triclinic C₄H₁₂F₄O₂Se₂Sn₂ [P1̄] was studied in r2SCAN+D3(BJ)-ATM, where its directionally averaged hole effective mass (harmonic mean) equals 2.330 m0.
monoclinic C₁₈H₈N₄O₂ [C2/m] (-1% uniaxial strain along [100]) was studied in rVV10 (remark: doubtful), where its directionally averaged hole effective mass (harmonic mean) equals 1.841 m0.
Within rVV10, orthorhombic C₆H₁₀N₂O₄ [Ibam] (at 6 GPa) is found to have a directionally averaged hole effective mass (harmonic mean) of 5.197 m0.
Within DFT-HSE06, tetragonal InCs₂Cl₅ [P4/mmm] (+0.5% uniaxial strain along [100]) (remark: doubtful) is found to have a directionally averaged hole effective mass (harmonic mean) of 1.922 m0.
Within mTASK, tetragonal barium chromate [I4₁/a] (at 10 GPa) is found to have a directionally averaged hole effective mass (harmonic mean) of 2.020 m0.
rhombohedral lithium hexafluorostannate [R3] was studied in DFT-HSE06 (remark: doubtful), where its directionally averaged hole effective mass (harmonic mean) equals 5.637 m0.
Within TASK, tetragonal Al₄InAs₄Sb [I4̄m2] (+2.4% biaxial strain in the (001) plane, other dimensions held) is found to have a directionally averaged hole effective mass (harmonic mean) of 0.261 m0.
Within DFT-r2SCAN, K2BaMnV2O8 [P-3m1] (remark: doubtful) is found to have a directionally averaged hole effective mass (harmonic mean) of 8.078 m0.
orthorhombic SnCdPb₂S₄ [Pmm2] was studied in TASK (remark: doubtful: the gap is so narrow that the bands may be inverted), where its directionally averaged hole effective mass (harmonic mean) equals 0.104 m0.
orthorhombic CCl₂F₃I [Cmce] was studied in rev-vdW-DF2, where its directionally averaged hole effective mass (harmonic mean) equals 1.416 m0.
orthorhombic Au₂TlNaI₄ [I222] was studied in DFT (LDA), where its directionally averaged hole effective mass (harmonic mean) equals 0.756 m0.
monoclinic C₁₆H₂₈N₂S₂Zn [C2] was studied in rVV10, where its directionally averaged hole effective mass (harmonic mean) equals 2.185 m0, its G_VRH equals 3.03 GPa, its E_Hill equals 8.35 GPa and its Hill-averaged Poisson ratio equals 0.377.